Calculated properties

Formula	Symmetry	System	Functional	Remark	Result
InGaZnO4	P2/m	Hf on In's site next to a vacancy of O, with its cations ordered, on the In site with 6 O neighbours at a mean 2.19 Å and the O site with 3 In + 1 Zn neighbours at a mean 2.12 Å, net spin 1 μB at charge +2 and 0 μB at charge +1, in a metastable form at charge +2	HSE	one charge is never the lowest (negative U); the pair isn't bound at some charges; such values missed their lab check	relaxation energy (charge +2, from the geometry of charge +1) 1.25 eV; relaxation energy (charge +1, from the geometry of charge +2) 0.99 eV
CH2CH adsorbed on the Al/Sc-terminated Al3Sc(111) surface	-	-	optB88-vdW//rev-vdW-DF2	the same calculation in rev-vdW-DF2 missed its lab check	formation energy (against CH4(g) and H2(g)) 1.96 eV
coherent, periodic (111) multilayer of perovskite-phase SrTiO3 and BaTiO3	-	R3m structure, 1/3 cation layers per period, no external stress, a ≤ b ≤ c in pseudocubic notation	DFT-LDA	not checked against measurements; omits the quantum motion that keeps real SrTiO3 non-polar	mean polar displacement of Ti along a 0.061 Å; mean polar displacement of Ti along b 0.064 Å; mean polar displacement of Ti along c 0.064 Å
wurtzite AlN with Y on 8.33% of the cation sites, with the dopants filling adjacent basal planes in turn	-	stress-free, Al44Y4N48 cell, single domain	r2SCAN+rVV10	-	clamped-ion piezoelectric constant e33 -0.47 C/m²; internal-strain part of the piezoelectric constant e33 2.02 C/m²; clamped-ion elastic constant C33 437 GPa
P42/nmc HfO2 containing 6.25 cation% Gd, 3.12 cation% Ti and compensating vacancies on 1.56% of O sites	-	stress-free, Hf29Gd2TiO63 SQS supercell, one configuration	r2SCAN+rVV10	-	density 10.231 g/cm³; effective polar phonon frequency 212 cm-1
wurtzite GaN with Li on 2.08% of the cation sites and Zr on 4.17% of the cation sites	-	stress-free, one quasi-random Ga45Zr2LiN48 cell, single domain	DFT-LDA	not checked against measurements	piezoelectric constant e33 1.00 C/m²; piezoelectric constant e31 -0.49 C/m²; piezoelectric constant e15 -0.32 C/m²; piezoelectric constant e31,f of a clamped film -0.78 C/m²
Ga-Zn-O in the amorphous phase (Ga:Zn at. ratio 5:1)	-	Ga atom (neighbours O at 1.86, 1.86, 1.88 and 1.89 Å; nearest metal Ga at 3.09 Å; 4.24 Å from the defect) at an O vacancy (charge +1; the missing O was bonded to 2 Ga and 2 Zn; nearest metals Ga at 1.8 Å, Zn at 2.0 Å, Zn at 2.2 Å, Ga at 2.3 Å and Ga at 3.2 Å)	LAK on r2SCAN geometries	not checked against measurements; a learned potential made the glass; the isotropic part lacks core polarization; this form is never the stable one in HSE06	isotropic ⁶⁹Ga hyperfine coupling 78.8 MHz; principal ⁶⁹Ga hyperfine value (smallest in size) 76.5 MHz; principal ⁶⁹Ga hyperfine value (middle in size) 76.7 MHz; principal ⁶⁹Ga hyperfine value (largest in size) 83.3 MHz
boron interstitial in amorphous Ru50Ta50	-	inserted into the largest voids, then relaxed, average over sites	PBEsol on r2SCAN geometries	not checked against measurements; a learned potential made the glass	solution energy (against bulk B) -1.20 eV; solution energy at the easiest hop's saddle (against bulk B) -0.04 eV
gas-phase reaction AlMe2(dmp) → AlMe2 + dmp	-	dmp: 3-dimethylaminopropyl	a collision-limit estimate on ωB97M(2)//PBE0-D3(BJ)	not checked against measurements	log10 of an upper bound on the high-pressure rate constant in s⁻¹ (200 °C) -27.1; log10 of an upper bound on the high-pressure rate constant in s⁻¹ (300 °C) -18.7; log10 of an upper bound on the high-pressure rate constant in s⁻¹ (400 °C) -12.9
monoclinic HfO2	P21/c	C_{O}-H_{i} complex, 3-fold Hf-coordinated O site, mean distance 2.08 Å, total magnetic moment 0 μB for q = +1 and 1 μB for q = 0	HISS	it has rearranged away from the named sites; a lower electronic state was found; one charge is never the lowest (negative U); from an extrapolated curve; such values missed their lab check	relaxation energy (charge 0, from the geometry of charge +1) 3.80 eV
SrNi3Ge2 (strontium nickel germanide)	P63/mmc	structure optimized with r2SCAN	r²SCAN	-	mean Fermi velocity 6.33 ×10⁵ m/s
clean Pt(111)	-	ordered monolayer of the thiol C6H6S (R-SH → RS* + ½ H2, R = phenyl), surface density 5 molecules per nm², 2 in each cell	rev-vdW-DF2	-	mean number of bonds to the surface 2.5 per molecule; mean bond length from the molecule's S to the surface's Pt 2.45 Å
the product complex of the gas-phase silylation Hf(N(CH3)2)4 + SiH4 → Hf(N(CH3)2)3(SiH3) + HN(CH3)2	-	singlet	ωB97X-D3(BJ)	-	H-N distance (bond that the reaction forms) 1.02 Å; H-N Mayer bond order (bond that the reaction forms) 0.94
the transition state of the gas-phase ligand exchange SnCl4 + SiH3N(CH3)2 → Sn(N(CH3)2)Cl3 + SiH3Cl	-	singlet path	ωB97X-D3(BJ)	-	Sn-Cl distance (breaking bond) 2.60 Å; Sn-Cl Mayer bond order (breaking bond) 0.50; Si-N distance (breaking bond) 2.02 Å; Si-N Mayer bond order (breaking bond) 0.61; Sn-N distance (forming bond) 2.10 Å; Sn-N Mayer bond order (forming bond) 0.64
missing N atom at the 180° domain boundary on (21-30) in wurtzite-phase GaN	-	IDB*-type boundary kinked every 2½ cells, advancing by displacement of its kinks, defect in the +1 charge state, 87 Å² of wall per defect	r2SCAN+rVV10	not checked against measurements; uncorrected for its images' field, which can attract the wall	binding energy to the wall (positive if they attract) 0.315 eV; size of its energy difference between the two domains 0.000 eV
Si–O bond cleavage in Si(OH)3-OSi(OH)3 (a cluster model of SiO2) by F⁻ in aqueous solution	-	6 additional explicit H₂O, etchant at 1 mol L⁻¹, associative reaction path	ωB97M-V/SMD//B3LYP-D4	this method missed its lab check	electronic energy of the reactant complex relative to the separated reactants -100.3 kJ/mol; electronic energy of the first transition state relative to the separated reactants (Si-F forms) -65.9 kJ/mol; electronic energy of the intermediate relative to the separated reactants (adduct) -73.1 kJ/mol; electronic energy of the second transition state relative to the separated reactants (Si-O breaks) -42.8 kJ/mol; electronic energy of the product complex relative to the separated reactants -66.2 kJ/mol
gaseous Zr(OH)2	-	-	ωB97M-V//PBE0-D3(BJ)	spin-contaminated; a ground state's spin is unsure	ground-state spin multiplicity 1
dissociative electron ionisation of an isolated CrO2(OH)2 molecule giving neutral CrO(OH)2, O⁺ and 2 outgoing electrons	-	-	B2GP-PLYP-D3(BJ)//ωB97X-D3(BJ)	not checked against measurements; the double hybrid and the other functionals disagree; spin-contaminated	thermochemical threshold energy at 0 K 19.67 eV
amorphous MoO3, OH coverage 4.1 nm⁻² (native MoOx model)	-	MoO2Cl2 adsorbed, A = 1.46 nm², P = 10 Pa	transition-state theory on ωB97M-V//r2SCAN+rVV10	not checked against measurements; one patch of a glass that a learned potential made	log10 of the equilibrium fractional coverage by the intact molecule, ignoring reactions (250 °C) -7.8
Al3Nb	I4/mmm	interstitial Al, D022 structure	RPBE + transition-state theory with r2SCAN vibrations	the same calculation in r2SCAN missed its lab check on diffusion in compounds	log10 of the defect's own diffusion coefficient in cm²/s at 300 °C (in the basal plane) -11.0
Ni(O)H⁺(g) dissociating from its rearranged geometry to NiH⁺(g) and O(g)	-	-	ωB97M-V//ωB97X-D3(BJ)	not checked against measurements	dissociation energy at 0 K 5.09 eV
the reaction H2O* → OH* + H* on Rh(111)	-	-	rev-vdW-DF2	not checked against measurements	reaction energy (each species adsorbed separately) -0.03 eV
In-Ga-O in the amorphous phase (In:Ga at. ratio 1:1)	-	O atom (of a hydroxyl; neighbours In at 2.17 Å (which has 6 O), In at 2.29 Å (7 O), In at 2.31 Å (5 O); H at 0.979 Å; 0.98 Å from the defect) at interstitial H (charge -1; as a hydroxyl; nearest metals In at 2.4 Å, Ga at 2.5 Å, In at 2.5 Å, In at 2.7 Å and Ga at 3.0 Å)	r²SCAN	not checked against measurements; a learned potential made the glass; metals trap two of the electrons, and in HSE06 such forms are almost never as stable as charge +1; includes a lasting rearrangement of the glass; without the cell's charged background, about 0.2 eV higher per unit of positive charge; with the core hole its sign may differ	initial-state O 1s binding-energy shift (relative to its element's mean in the defect-free film) -0.11 eV; initial-state O 1s binding-energy shift (relative to the same atom without the defect) 0.14 eV
a-TiO2 with an OH site density of 4.1 sites/nm²	-	MoCl5 adsorbed on a full inhibitor layer of bis(dimethylamino)dimethylsilane (bound by SiMe2(NMe2)2 + H* → SiC4H12N* + C2H7N; 2.0 per nm²), surface cell area 1.46 nm²	transition-state theory on r2SCAN+rVV10	not checked against measurements; one patch of a glass that a learned potential made; the adsorbed precursor is ionized, so this holds only at about one per cell; with estimated vibrations	Arrhenius activation energy of molecular desorption (400 °C) 0.77 eV; log10 of the prefactor of molecular desorption in s⁻¹ (400 °C) 16.5; log10 of the rate constant of molecular desorption in s⁻¹ (250 °C) 9.1; log10 of the rate constant of molecular desorption in s⁻¹ (400 °C) 10.8; log10 of the rate constant of molecular desorption in s⁻¹ (550 °C) 11.8
otherwise H-covered 4H-SiC(0001)	-	reaction SiCl2(g) → SiCl2* (addition to dangling bonds; one Si atom bonds to the bare site) at a bare Si atom, H on an adjacent Si, 0.98 nm² surface cell	ωB97M-V//r2SCAN+rVV10 with a CCSD(T) cluster correction	not checked against measurements	reaction energy (from the separated reactants to the product) -1.56 eV
a-SiO2 with an OH site density of 4.1 sites/nm²	-	reaction O-H* + Hf(MeCp)2Me2 → O-Hf(MeCp)Me2* + MeCpH (Hf(MeCp)2Me2 = dimethylbis(methylcyclopentadienyl)hafnium), A = 1.45 nm², P = 10 Pa	transition-state theory on optB88-vdW//r2SCAN+rVV10	r2SCAN+rVV10 missed its lab check on sticking probabilities; one patch of a glass that a learned potential made; the saddle may be that of another motion; the slab has a lower form; with estimated vibrations	log10 of the rate constant of the reaction from the adsorbed state in s⁻¹ (250 °C) -0.5
gas-phase DEA reaction ZrFCl2 + e⁻ → ZrFCl⁻ + Cl	-	-	CCSD(T)//ωB97X-D3(BJ)	not checked against measurements; a ground state's spin is unsure	thermochemical threshold energy at 0 K 3.94 eV
homogeneous gas reaction in which RuCl4 oxidatively adds NH3 to afford RuH(NH2)Cl4	-	-	PBE0-D3(BJ)//ωB97X-D3(BJ)	the same calculation in ωB97M-V missed its lab check on transition metals' reaction enthalpies; a ground state's spin is unsure; spin-contaminated; a species has a lower, rearranged form; a species is a high-lying triplet, not what would really form	reaction enthalpy at 298 K 145.3 kJ/mol
AlF2/Mo(321)	-	-	r2SCAN+rVV10//rev-vdW-DF2	the same calculation in rev-vdW-DF2 missed its lab check	formation energy (against Al(s), HF(g) and H2(g)) -4.92 eV
amorphous InGaZnO_x (In/Ga/Zn molar ratio 1/3/6)	-	O atom (bonded to 1 Ga and 3 Zn; 3.05 Å from the defect) at interstitial H (charge -1; as H on metal; nearest metals Ga at 1.6 Å, Zn at 2.0 Å, Zn at 2.1 Å, Zn at 3.2 Å and Zn at 3.3 Å)	r²SCAN	not checked against measurements; a learned potential made the glass; usually not the lowest form at this charge; without the cell's charged background, about 0.2 eV higher per unit of positive charge; with the core hole its sign may differ	initial-state O 1s binding-energy shift (relative to its element's mean in the defect-free film) -0.39 eV; initial-state O 1s binding-energy shift (relative to the same atom without the defect) 0.09 eV
unmodified Cu2O (111) surface	-	ordered monolayer of the amine C12H27N (R-NH2 → RNH2*, R = dodecyl), surface density 3.23 molecules per nm², 1 in each cell	rev-vdW-DF2	this kind of calculation missed its lab check; such changes were mostly too negative; a non-stoichiometric surface may be more stable; includes a rearrangement of the surface	change in work function on coating (the step in the vacuum level, with no band bending) -2.45 eV
pre-reaction complex of the gas-phase protolysis Pt(CH2CHCH2)2 + HCOOH → Pt(CH2CHCH2)(HCOO) + CH3CHCH2	-	spin singlet	ωB97M-V//ωB97X-D3(BJ)	not checked against measurements	enthalpy at 298 K relative to the separated reactants -30.1 kJ/mol